Computed values

amorphous indium zinc oxide with an atomic In:Zn ratio of 5:1, Zn atom (bonded to 4 O; 3.28 Å from the defect) at an O vacancy (charge 0; the missing O was bonded to 4 In; nearest metals In at 2.1 Å, In at 2.2 Å, In at 2.6 Å, In at 2.7 Å and Zn at 3.3 Å)
functional: LAK on r²SCAN geometries
remark: such values missed their lab check; a learned potential made the glass; the structure isn't a minimum in HSE06
⁶⁷Zn quadrupolar coupling constant C_Q: -20.7 MHz

θ-CuAl2 (101)[010] STGB containing Mn substituted for Al, solute coverage of 1.08 nm⁻²
functional: RPBE
remark: not checked against measurements; a lower structure of the clean boundary exists
lowest segregation energy relative to the same kind of site in bulk CuAl2 (negative if bound): -0.12 eV

gaseous As(OH)3⁺, doublet, cation of: trihydroxyarsine
functional: ωB97X-D3(BJ)
r(As-O) (center to ligand): 1.708 angstrom
O-As-O bond angle: 106 degrees

Ru(0001) surface with a 1/4 ML p(2×2) oxygen adlayer in hcp hollow sites, Ti atom (bonded to 4 I, and to O and 2 Ru of the surface) of intact adsorbed TiI4, surface coverage 0.99 nm⁻²
functional: PBEsol ΔSCF on r²SCAN+rVV10 geometries
remark: not checked against measurements; partly dissociated, with a bond stretched by over 18%; at best metastable, as a reacted form is lower; a bond of the surface opens; less sure for a transition metal in a compound
core-level Ti 2p3/2 binding-energy shift (relative to Ti bonded to 4 I in gaseous titanium tetraiodide, after adding the adsorbate-free surface's work function): -2.69 eV